DFT-r2SCAN run on amorphous In-Ga-Zn oxide (In:Ga:Zn = 3:1:1), O atom (bonded to 3 In and 1 Ga; 3.15 Å from the defect) at interstitial H (charge -1; as H on metal; nearest metals In at 1.7 Å, Ga at 2.4 Å, Ga at 2.9 Å, In at 2.9 Å and In at 3.2 Å) (remark: not checked against measurements; a learned potential made the glass; usually not the lowest form at this charge; without the cell's charged background, about 0.2 eV higher per unit of positive charge; with the core hole its sign may differ) finished: ΔEB(O 1s, initial state) with respect to the pristine-film O average = 0.15 eV, change in the atom's initial-state O 1s binding energy on introducing the defect = -0.13 eV
DFT-r2SCAN run on amorphous 1:1:2 indium-gallium-zinc oxide, O atom (neighbours Ga at 1.84 Å (which has 3 O), In at 2.09 Å (5 O), Zn at 2.16 Å (4 O), In at 2.39 Å (7 O); 2.54 Å from the defect) at an O vacancy holding one H (charge -1; as H on metal; the missing O was bonded to 1 In, 1 Ga and 1 Zn; nearest metals Ga at 1.7 Å, In at 2.2 Å, Zn at 2.4 Å, Zn at 3.1 Å and Zn at 3.2 Å) (remark: not checked against measurements; a learned potential made the glass; it may ionize in a larger cell; metals trap two of the electrons, and in HSE06 such forms are almost never as stable as charge +1; without the cell's charged background, about 0.2 eV higher per unit of positive charge; with the core hole its sign may differ) finished: ΔEB(O 1s, initial state) with respect to the pristine-film O average = -0.39 eV, change in the atom's initial-state O 1s binding energy on introducing the defect = 0.33 eV
DFT-r2SCAN run on amorphous 1:3:6 indium-gallium-zinc oxide, O atom (bonded to 1 In, 1 Ga and 1 Zn; 3.24 Å from the defect) at an O vacancy with one H 2.5 Å away (charge -1; as H on metal; the missing O was bonded to 1 Ga and 2 Zn; the metals nearest to the vacant site are Zn at 1.3 Å, Ga at 1.7 Å, Ga at 2.8 Å, Zn at 2.9 Å and Zn at 3.4 Å) (remark: not checked against measurements; a learned potential made the glass; metals trap two of the electrons, and in HSE06 such forms are almost never as stable as charge +1; without the cell's charged background, about 0.2 eV higher per unit of positive charge; with the core hole its sign may differ) finished: ΔEB(O 1s, initial state) with respect to the pristine-film O average = 0.00 eV, change in the atom's initial-state O 1s binding energy on introducing the defect = -0.25 eV
DFT-r2SCAN run on a-In-Ga-O (cation ratio In:Ga = 1:5), O atom (bonded to 1 In and 2 Ga; 3.00 Å from the defect) at an O vacancy (charge +2; the missing O was bonded to 1 In and 2 Ga; nearest metals Ga at 2.2 Å, In at 2.3 Å, Ga at 2.7 Å, Ga at 2.9 Å and Ga at 3.3 Å) (remark: not checked against measurements; a learned potential made the glass; without the cell's charged background, about 0.2 eV higher per unit of positive charge; with the core hole its sign may differ) finished: ΔEB(O 1s, initial state) with respect to the pristine-film O average = 0.38 eV, change in the atom's initial-state O 1s binding energy on introducing the defect = 0.40 eV
DFT-r2SCAN run on amorphous InGaZnO4 of low density (5.24 g/cm³), O atom (bonded to 1 In and 2 Ga; 2.92 Å from the defect) at an O vacancy with one H 2.1 Å away (charge -1; as H on metal; the missing O was bonded to 2 Ga and 1 Zn; the metals nearest to the vacant site are Ga at 1.4 Å, Ga at 1.4 Å, Zn at 1.9 Å, Ga at 3.8 Å and In at 3.8 Å) (remark: not checked against measurements; a learned potential made the glass; metals trap two of the electrons, and in HSE06 such forms are almost never as stable as charge +1; without the cell's charged background, about 0.2 eV higher per unit of positive charge; with the core hole its sign may differ) finished: ΔEB(O 1s, initial state) with respect to the pristine-film O average = 0.22 eV, change in the atom's initial-state O 1s binding energy on introducing the defect = -0.07 eV
DFT-r2SCAN run on amorphous 4:1:1 indium-gallium-zinc oxide, O atom (bonded to 2 In and 1 Zn; to 3 In and 1 Zn without the defect; 1.77 Å from the defect) at interstitial H (charge +1; as a hydroxyl; nearest metals Ga at 2.7 Å, In at 2.7 Å, In at 2.8 Å, In at 2.9 Å and In at 3.0 Å) (remark: not checked against measurements; a learned potential made the glass; includes a lasting rearrangement of the glass; without the cell's charged background, about 0.2 eV higher per unit of positive charge; with the core hole its sign may differ) finished: ΔEB(O 1s, initial state) with respect to the pristine-film O average = 0.14 eV, change in the atom's initial-state O 1s binding energy on introducing the defect = -0.48 eV
DFT-r2SCAN run on amorphous 1:2:1 indium-gallium-zinc oxide, O atom (bonded to 1 In, 2 Ga and 1 Zn; 2.67 Å from the defect) at interstitial H (charge -1; as H on metal; nearest metals Ga at 1.6 Å, Zn at 2.1 Å, In at 2.8 Å, Zn at 3.0 Å and Zn at 3.2 Å) (remark: not checked against measurements; a learned potential made the glass; usually not the lowest form at this charge; without the cell's charged background, about 0.2 eV higher per unit of positive charge; with the core hole its sign may differ) finished: ΔEB(O 1s, initial state) with respect to the pristine-film O average = 0.34 eV, change in the atom's initial-state O 1s binding energy on introducing the defect = -0.14 eV
DFT-r2SCAN run on amorphous 5:1:3 indium-gallium-zinc oxide, O atom (bonded to 2 In and 2 Zn; 3.63 Å from the defect) at an O vacancy holding one H (charge -1; as H on metal; the missing O was bonded to 1 In, 1 Ga and 1 Zn; nearest metals Zn at 1.5 Å, In at 2.1 Å, Ga at 2.5 Å, Zn at 3.3 Å and Zn at 3.4 Å) (remark: not checked against measurements; a learned potential made the glass; it may ionize in a larger cell; metals trap two of the electrons, and in HSE06 such forms are almost never as stable as charge +1; without the cell's charged background, about 0.2 eV higher per unit of positive charge; with the core hole its sign may differ) finished: ΔEB(O 1s, initial state) with respect to the pristine-film O average = -0.58 eV, change in the atom's initial-state O 1s binding energy on introducing the defect = -0.27 eV